{"compound": "Ga5AlPN2As3", "space_group": "Pm", "method": "SCAN", "remark": "doubtful: it includes the strain energy of another functional's geometry", "mixing energy relative to Ga5AlP3As3 and Ga5AlN3As3 in the Pm structure [meV/atom]": 72.39}